Within PBE0, Li2TiO3 [Immm] (+3.38% shear strain between [001] and [100]) is found to have a calculated energy gap of 4.34 eV. Cr₅B₂P [I4/mcm] was studied in GGA-PBE, where its largest atomic spin magnetic moment equals 0.000 μB. hexagonal BN (-1% (0001) biaxial strain) was studied in GW (G₀W₀@PBE), where its calculated energy gap equals 5.19 eV. In the lab, unstrained BN (hexagonal, P63/mmc) shows a band gap of 5.95 eV (single crystal, direct). Pd6GeSi2 [P-6] (+1.5% biaxial strain in the (0001) plane) was studied in GGA-PBEsol (remark: doubtful: the k-mesh, or the interpolation on it, may be too coarse), where its density of states within about 0.2 eV of the Fermi energy equals 0.215 states/eV per atom. CdZn3Te4 [Cm] (-0.75% biaxial strain in the (001) plane) was studied in WC, where its electron effective mass m* equals 0.08 m_e. Within PBE+D3(BJ)-ATM, rutile GeO₂ (-0.5% (001) biaxial strain) is found to have a harmonic mean of the directional hole effective masses of 1.319 m_e, an elastic strain energy of 0.463 meV/atom and a mean in-plane normal stress in the tension-positive convention of -1.727 GPa. ordered Ge₀.₁₂₅Si₀.₈₇₅ [R3m] (under biaxial strain of -2.25% in the (0001) plane, other dimensions fixed) was studied in Tersoff (force field), where its elastic strain energy equals 15.86 meV/atom and its mean in-plane normal stress in the tension-positive convention equals -5.818 GPa. Within PET-MAD-S 1.6 (machine-learned potential), AuGaTe₂ [I4/mcm] is found to have a formation energy per atom of 0.10 eV per atom.